First-principles data

CoPtSi4 in R-3m, rhombohedral was studied in PET-OMat-S (machine-learned potential), where its G_VRH equals 47.41 GPa, its aggregate Young's modulus Y (VRH) equals 129.7 GPa, its elastic modulus C11 equals 232.9 GPa, its elastic modulus C12 equals 124.8 GPa, its elastic modulus C13 equals 134.3 GPa and its elastic modulus C33 equals 217.6 GPa. Within HSE06@PBE, a 2D slab of ZrHfO3Te (uniaxially strained by +2% along a shortest lattice vector, transverse dimensions unchanged) (remark: doubtful) is found to have an E_vac − E_CBM of 3.88 eV. BaCaHf2O6 in P4/mmm (on the lattice of BaCaTi2O6) was studied in mBJ (remark: doubtful), where its direction-averaged hole mass mh (harmonic mean) equals 1.338 m0. Within PET-OMat-S (machine-learned potential), ordered In0.25Ga0.75P in R3m, rhombohedral (uniaxial [1-100] strain of -1.2%) is found to have a strain energy of 1.071 meV per atom and a longitudinal stress in uniaxial tension (+) or compression (−) of -1.297 GPa. Al6AuPtLa2 in Cm, monoclinic (under an applied pressure of 1 GPa) was studied in PBEsol, where its unit-cell edge length a equals 11.58 Å, its b lattice parameter equals 4.324 Å, its c-axis lattice parameter equals 8.659 Å, its mass density equals 6.866 g/cm³, its average nearest-neighbour interatomic distance equals 2.620 Å and its smallest first-neighbour distance of gold equals 2.484 Å. Hg2PdPt in C2/m, monoclinic was studied in PET-OMAD-S (machine-learned potential), where its formation energy equals -0.08 eV per atom. HfS3 in P21/m (+1.5% biaxial strain in the (001) plane) was studied in PBE+D3(BJ), where its V/N equals 20.3 Å³/atom. Li5VSi2O8 in C2 was studied in PBE+U, where its unit-cell edge length a equals 7.374 Å, its b lattice parameter equals 7.531 Å, its c-axis lattice parameter equals 6.293 Å and its conventional unit cell angle β equals 90.60 degrees. Within PBE, Sn3MgO4 in P4mm, tetragonal (under an applied pressure of 3 GPa) is found to have a unit-cell edge length a of 5.401 Å, a c-axis lattice parameter of 4.592 Å, a mass density of 5.510 g/cm³, an average nearest-neighbour interatomic distance of 2.084 Å and a mean distance between the magnesium site and the 4 closest atoms of 2.000 Å. NbP in P63/mmc (started as wurtzite) was studied in AM05 (remark: doubtful), where its DOS within ~0.2 eV of EF equals 0.493 states/eV per atom and its mean carrier speed at the Fermi energy equals 4.342 10⁵ m/s. Co2SiWO7 in Cm was studied in PBEsol, where its V/N equals 11.9 Å³/atom. yttrium scandate in P2/m, monoclinic was studied in HSEsol, where its calculated Eg equals 5.08 eV. When YScO3 (phase not stated) is measured, the band gap is 5.8 eV (film, co-sputtered on Ge). Within PBE, CaBaZr2O6 in Amm2 is found to have a mass density of 5.158 g/cm³, an average nearest-neighbour interatomic distance of 2.159 Å, a unit-cell edge length a of 4.158 Å, a b lattice parameter of 8.250 Å, a c-axis lattice parameter of 8.556 Å and a shortest interatomic distance involving Zr of 2.025 Å. TiSeTe in P-3m1, trigonal was studied in RPBE, where its calculated Eg equals 0.00 eV. Within PBE, hawleyite (cadmium sulphide) (remark: doubtful) is found to have a low-frequency dielectric constant of 10.3. Experimentally, CdS (P63mc) has a static permittivity of 9.5 (298 K). Mg2RbAsSe in I-4m2, tetragonal was studied in r²SCAN0, where its calculated Eg equals 2.16 eV.